Computed values

r2SCAN run on niobium chromium gallium carbide (Nb4Cr2Ga3C3) [C2/c] finished: Nb 4d orbital occupancy per atom = 4.1, occupied Nb 4d band centre relative to EF = -3.27 eV, Cr 3d orbital occupancy per atom = 5.0, occupied Cr 3d band centre relative to EF = -2.40 eV, Ga 4s orbital occupancy per atom = 1.1, occupied Ga 4s band centre relative to EF = -6.59 eV
r2SCAN run on ZnTeO3 [P21/c] finished: O 2p orbital occupancy per atom = 5.1, centre of gravity of the occupied O 2p states with respect to the top of the valence band = -2.99 eV
r2SCAN run on BaAg(SeO3)2 [C2/c] finished: O 2p orbital occupancy per atom = 5.0, centre of gravity of the occupied O 2p states with respect to the top of the valence band = -3.09 eV
r2SCAN run on Zr5Ga2Sn2 [Cmce] finished: Zr 4d orbital occupancy per atom = 3.0, occupied Zr 4d band centre relative to EF = -1.59 eV, Ga 4s orbital occupancy per atom = 1.1, occupied Ga 4s band centre relative to EF = -6.56 eV, Ga 4p orbital occupancy per atom = 2.4, occupied Ga 4p band centre relative to EF = -2.09 eV
r2SCAN+rVV10 run on rubidium gold oxide (Rb8Au2O3) [C2/m] finished: Rb 4p orbital occupancy per atom = 6.0, centre of gravity of the occupied Rb 4p states with respect to the top of the valence band = -11.03 eV, Au 5d orbital occupancy per atom = 10, centre of gravity of the occupied Au 5d states with respect to the top of the valence band = -3.16 eV, O 2p orbital occupancy per atom = 5.4, centre of gravity of the occupied O 2p states with respect to the top of the valence band = -0.27 eV
r2SCAN run on BiInTeO6 [P-31c] finished: Bi 6s orbital occupancy per atom = 1.8, centre of gravity of the occupied Bi 6s states with respect to the top of the valence band = -8.28 eV, Bi 6p orbital occupancy per atom = 1.2, centre of gravity of the occupied Bi 6p states with respect to the top of the valence band = -4.19 eV, In 5s orbital occupancy per atom = 0.5, centre of gravity of the occupied In 5s states with respect to the top of the valence band = -5.48 eV
r2SCAN+rVV10 run on C16H14F6N4O6S2Te2 [P-1] finished: S 3p orbital occupancy per atom = 1.4, centre of gravity of the occupied S 3p states with respect to the top of the valence band = -6.31 eV, F 2p orbital occupancy per atom = 5.1, centre of gravity of the occupied F 2p states with respect to the top of the valence band = -6.13 eV
r2SCAN+rVV10 run on C22H26CdCl2N6O12 [P-1] finished: N 2p orbital occupancy per atom = 3.7, centre of gravity of the occupied N 2p states with respect to the top of the valence band = -3.98 eV, H 1s orbital occupancy per atom = 0.6, centre of gravity of the occupied H 1s states with respect to the top of the valence band = -6.07 eV, Cd 4d orbital occupancy per atom = 10, centre of gravity of the occupied Cd 4d states with respect to the top of the valence band = -6.16 eV